Formula & Symmetry & System & Method & Result \\
\hline
Ba$_4$Hf$_3$O$_{10}$ & I4/mmm & H at an interstitial site ($\mathrm{H_{i}}$) & DD-RSH-CAM & (+1/-1) defect level above the top of the valence band 4.22 eV; (+1/-1) defect level below the bottom of the conduction band 2.21 eV \\
TiMo2AlC2 & P63/mmc & - & r2SCAN meta-GGA & ΔE$_f$ -0.52 eV atom⁻¹ \\
wurtzite gallium mononitride & P6$_3$mc & S–Sc defect pair ($\mathrm{S_{N}}$–$\mathrm{Sc_{Ga}}$) & HSE06 hybrid DFT & binding energy of the complex ($\mathrm{S_{N}}^{•}$ + $\mathrm{Sc_{Ga}}^{×}$ ⇌ ($\mathrm{S_{N}}$–$\mathrm{Sc_{Ga}}$)$^{•}$, isolated defects minus complex) 0.02 eV \\
InN$_{0.932}$Sb$_{0.068}$ & P6$_3$mc & randomly substituted solid solution & r2SCAN meta-GGA & mixing energy 88.6 meV atom⁻¹; mixing enthalpy interaction parameter 2.789 eV per shared site; theoretical density 6.86 g cm⁻³; excess volume over the linear Vegard interpolation between end members -0.7 % \\